Calculated properties

GGA-PBE predicts that YGa2AlN4 (space group Pm) has a mean distance from the Y site to its 4 nearest neighbours of 2.208 Å.

GGA-PBE predicts that In2GaYN4 (space group Cm, No. 8) has a mean distance from the Y site to its 4 nearest neighbours of 2.224 Å.

GGA-PBE predicts that YAlN2 (space group C2/m) has a mean distance from the Y site to its 4 nearest neighbours of 2.301 Å.

GGA-PBEsol predicts that InYAlN3 (space group P21, No. 4) has a mean distance from the Y site to its 4 nearest neighbours of 2.268 Å.

GGA-PBEsol predicts that YGaBN3 (space group Cm, No. 8) has a mean distance from the Y site to its 4 nearest neighbours of 2.239 Å.

GGA-PBE predicts that Mg2YVO6 (space group Cc, No. 9) has a mean distance from the Y site to its 4 nearest neighbours of 2.167 Å.